Calculated properties

Formula; Space group; System; Theory; Remark; Result
Al-substituted polar orthorhombic Hf0.5Zr0.5O2 with Al on 6.25% of cation sites and 1.56% of the O sites vacant to compensate it; -; (111) film at +2% biaxial strain, one quasi-random Hf15Zr15Al2O63 cell; r²SCAN+rVV10; -; "theoretical density 7.841 g/cm³; ω_eff of the polar phonons 282 cm^-1"
solid Sn(C12H28NP2Te2)2 (C12H28NP2Te2 has SMILES CC(C)P(=[Te])(N=P([Te-])(C(C)C)C(C)C)C(C)C); -; molecular crystal, space group C2/c, 4 formula units per primitive cell; rev-vdW-DF2; -; "density ρ 1.996 g/cm³; unique-axis cell parameter 9.678 Å"
noncentrosymmetric orthorhombic Pca2₁ polymorph of Hf0.5Zr0.5O2; -; (111) film at +1% biaxial strain, one quasi-random Hf16Zr16O64 cell; r²SCAN+rVV10; -; "theoretical density 8.176 g/cm³; ω_eff of the polar phonons 300 cm^-1"
monoclinic (P21/c) ZrO2 with Ti on 6.25% of the cation sites; -; clamped to the polar phase's (111) plane at +1% biaxial strain, in its own lowest orientation, one quasi-random Zr30Ti2O64 cell; r²SCAN+rVV10; -; "theoretical density 6.031 g/cm³; ω_eff of the polar phonons 333 cm^-1"
monoclinic (P21/c) HfO2 with Pb on 6.25% of the cation sites and compensating vacancies on 3.12% of the O sites; -; stress-free, one quasi-random Hf30Pb2O62 cell; r²SCAN+rVV10; -; "theoretical density 10.146 g/cm³; ω_eff of the polar phonons 331 cm^-1"
sub-stoichiometric tetragonal Hf0.25Zr0.75O2 (P42/nmc) with 6.25% uncompensated vacancies on O sites; -; stress-free, one quasi-random Zr24Hf8O60 cell; r²SCAN+rVV10; -; "theoretical density 7.165 g/cm³; ω_eff of the polar phonons 201 cm^-1"
(In, Lu)-codoped w-AlN with In on 8.33% and Lu on 8.33% of cation sites; -; stress-free, one quasi-random Al40In4Lu4N48 cell; r²SCAN+rVV10; -; "theoretical density 4.505 g/cm³; effective polar phonon frequency perpendicular to the c axis 628 cm^-1; effective polar phonon frequency for E ∥ c 565 cm^-1"
monoclinic (P21/c) Hf0.5Zr0.5O2 with La on 6.25% of the cation sites and P on 6.25% of the cation sites; -; stress-free, one quasi-random Hf14Zr14La2P2O64 cell; r²SCAN+rVV10; -; "theoretical density 7.476 g/cm³; ω_eff of the polar phonons 326 cm^-1"
O-deficient, Mg-doped monoclinic ZrO2 (P21/c), 3.12% of cation sites holding Mg and 1.56% of O sites empty for charge neutrality; -; clamped to the polar phase's (001) plane at -2% biaxial strain, in its own lowest orientation, one quasi-random Zr31MgO63 cell; r²SCAN+rVV10; -; "theoretical density 5.886 g/cm³; ω_eff of the polar phonons 368 cm^-1"
Zr-doped monoclinic HfO2 (P21/c) with 75% of cation sites substituted; -; stress-free, one quasi-random Zr24Hf8O64 cell; r²SCAN+rVV10; -; "theoretical density 6.915 g/cm³; ω_eff of the polar phonons 349 cm^-1"
O-deficient, Ba-doped monoclinic HfO2 (P21/c), 3.12% of cation sites holding Ba and 1.56% of O sites empty for charge neutrality; -; clamped to the polar phase's (001) plane at +3% biaxial strain, in its own lowest orientation, one quasi-random Hf31BaO63 cell; r²SCAN+rVV10; -; "theoretical density 9.878 g/cm³; ω_eff of the polar phonons 329 cm^-1"
amorphous Mo60Si15N25; -; melt-quenched; PBEsol; a learned potential made the glass; mass density ρ 8.40 g/cm³
O-deficient, Yb-doped monoclinic HfO2 (P21/c), 6.25% of cation sites holding Yb and 1.56% of O sites empty for charge neutrality; -; stress-free, one quasi-random Hf30Yb2O63 cell; r²SCAN+rVV10; -; "theoretical density 10.083 g/cm³; ω_eff of the polar phonons 343 cm^-1"
monoclinic (P21/c) Hf0.5Zr0.5O2 with Zn on 3.12% of the cation sites and compensating vacancies on 1.56% of the O sites; -; clamped to the polar phase's (001) plane at 0% biaxial strain, in its own lowest orientation, one quasi-random Zr16Hf15ZnO63 cell; r²SCAN+rVV10; -; "theoretical density 7.862 g/cm³; ω_eff of the polar phonons 347 cm^-1"
Sc,W-codoped polar orthorhombic HfO2 (Pca2₁) with 6.25% Sc and 3.12% W on the cation sites; -; stress-free, one quasi-random Hf29Sc2WO64 cell; r²SCAN+rVV10; -; "theoretical density 10.185 g/cm³; ω_eff of the polar phonons 309 cm^-1"
osmium monosilicide (OsSi); Pm-3m; randomly located osmium vacancy defects (V_Os), 6.1 per 100 lattice sites, or 12% of the Os sites; PBEsol; -; "calculated density 13.0 g/cm³; volumetric strain with respect to the ideal crystal with an equal number of sites (error bar of at least 0.5 percentage points) -1.9 %"
cobalt disilicide (CoSi2); Fm-3m; random substitution of cobalt by silicon, 5.8 per 100 lattice sites, or 17% of the Co sites; PBEsol; -; "calculated density 4.66 g/cm³; volumetric strain with respect to the ideal crystal with an equal number of sites (error bar of at least 0.5 percentage points) 4.2 %"
tantalum(IV) carbide (TaC); Fm-3m; random substitution of tantalum by molybdenum, 2.9 per 100 lattice sites, or 6% of the Ta sites; PBEsol; -; "calculated density 14.3 g/cm³; volumetric strain with respect to the ideal crystal with an equal number of sites (error bar of at least 0.5 percentage points) -0.3 %"
solid Ti(C6H6NO)2(OiPr)2 (C6H6NO has SMILES [O-]Cc1ccccn1); -; molecular crystal, space group P21/c, 4 formula units per primitive cell; rev-vdW-DF2; -; "density ρ 1.306 g/cm³; unique-axis cell parameter 14.363 Å"
solid Ni(C8H16N3S2)2 (C8H16N3S2 has SMILES CCN(CC)C([S-])=NC(=S)N(C)C); -; molecular crystal, space group P21/c, 2 formula units per primitive cell; rev-vdW-DF2; -; "density ρ 1.509 g/cm³; unique-axis cell parameter 17.159 Å"
tungsten silicide (WSi2); I4/mmm; random substitution of tungsten by silicon, 12.2 per 100 lattice sites, or 37% of the W sites; PBEsol; the lattice partly rebuilt itself on relaxing; "calculated density 7.25 g/cm³; volumetric strain with respect to the ideal crystal with an equal number of sites (error bar of at least 0.5 percentage points) 4.7 %"
O-deficient, Be-doped monoclinic ZrO2 (P21/c), 3.12% of cation sites holding Be and 1.56% of O sites empty for charge neutrality; -; clamped to the polar phase's (001) plane at +2% biaxial strain, in its own lowest orientation, one quasi-random Zr31BeO63 cell; r²SCAN+rVV10; -; "theoretical density 5.661 g/cm³; ω_eff of the polar phonons 349 cm^-1"
phosphorus-substituted Al0.67Sc0.33N in the wurtzite structure at an anion-site concentration of 2.08%; -; stress-free, one quasi-random Al32Sc16PN47 cell; r²SCAN+rVV10; -; "theoretical density 3.372 g/cm³; effective polar phonon frequency perpendicular to the c axis 604 cm^-1; effective polar phonon frequency for E ∥ c 481 cm^-1"
(Ca, Hf)-codoped w-AlN with Ca on 8.33% and Hf on 8.33% of cation sites; -; (0001) film at +3% biaxial strain, one quasi-random Al40Ca4Hf4N48 cell; r²SCAN+rVV10; -; "theoretical density 3.925 g/cm³; effective polar phonon frequency perpendicular to the c axis 575 cm^-1; effective polar phonon frequency for E ∥ c 503 cm^-1"
solid Ru(C11H16)(acac)2 (C11H16 has SMILES CC1=CCC2CC1CC=C2C); -; molecular crystal, space group C2/c, 4 formula units per primitive cell; rev-vdW-DF2; -; "density ρ 1.521 g/cm³; unique-axis cell parameter 10.133 Å"
Er-substituted polar orthorhombic ZrO2 with Er on 12.5% of cation sites and 3.12% of the O sites vacant to compensate it; -; stress-free, one quasi-random Zr28Er4O62 cell; r²SCAN+rVV10; a more distorted form of the stress-free polar phase is lower; "theoretical density 6.314 g/cm³; ω_eff of the polar phonons 290 cm^-1"
wurtzite-structure AlN with 33.3% of its cation sites occupied by Lu; -; (0001) film at -1% biaxial strain, one quasi-random Al32Lu16N48 cell; r²SCAN+rVV10; -; "theoretical density 6.238 g/cm³; effective polar phonon frequency perpendicular to the c axis 591 cm^-1; effective polar phonon frequency for E ∥ c 502 cm^-1"
tetragonal (P42/nmc) HfO2 with Ce on 6.25% of the cation sites; -; clamped to the polar phase's (111) plane at +3% biaxial strain, in its own lowest orientation, one quasi-random Hf30Ce2O64 cell; r²SCAN+rVV10; the tetragonal cell is distorted, and is tetragonal only on average; "theoretical density 10.097 g/cm³; ω_eff of the polar phonons 279 cm^-1"
Sn-doped monoclinic Hf0.5Zr0.5O2 (P21/c) with 18.8% of cation sites substituted; -; stress-free, one quasi-random Hf13Zr13Sn6O64 cell; r²SCAN+rVV10; -; "theoretical density 7.808 g/cm³; ω_eff of the polar phonons 332 cm^-1"
Al3Lu; Pm-3m; randomly located lutetium vacancy defects (V_Lu), 5.8 per 100 lattice sites, or 23% of the Lu sites; PBEsol; -; "calculated density 5.12 g/cm³; volumetric strain with respect to the ideal crystal with an equal number of sites (error bar of at least 0.5 percentage points) -3.3 %"
Ga,Ta-codoped polar orthorhombic ZrO2 (Pca2₁) with 6.25% Ga and 6.25% Ta on the cation sites; -; stress-free, one quasi-random Zr28Ga2Ta2O64 cell; r²SCAN+rVV10; -; "theoretical density 6.306 g/cm³; ω_eff of the polar phonons 298 cm^-1"
(Ca, Sn)-codoped w-GaN with Ca on 12.5% and Sn on 12.5% of cation sites; -; stress-free, one quasi-random Ga36Ca6Sn6N48 cell; r²SCAN+rVV10; -; "theoretical density 5.743 g/cm³; effective polar phonon frequency perpendicular to the c axis 503 cm^-1; effective polar phonon frequency for E ∥ c 473 cm^-1"